Simulation summary

Task: estimate the r2SCAN+rVV10 result for GaN(0001) (0.75 ML OH and 0.25 ML H2O filling the Ga top sites) + 7.6 HCl adsorbed per nm² (A = 1.05 nm² per surface cell) (remark: a rebuilt layer, which a real surface needn't reach; the polar slab has an unscreened field; the starting surface has a lower form).
Answer: mean Bader charge after the modification (lifted surface O bonded to 1 H of the added atoms) -1.18 e

Q: What does r2SCAN+rVV10 give for pristine rutile TiO2(110) after adsorption of 5.2 HBr/nm² (A = 1.15 nm² per surface cell) (remark: a rebuilt layer, which a real surface needn't reach; sensitive to the slab's thickness)?
A: The mean Bader charge after the modification (surface Ti bonded to 1 Br of the added atoms) is 2.30 e and the mean length of the intact back bonds to O after the modification (surface Ti bonded to 1 Br of the added atoms) is 1.947 Å.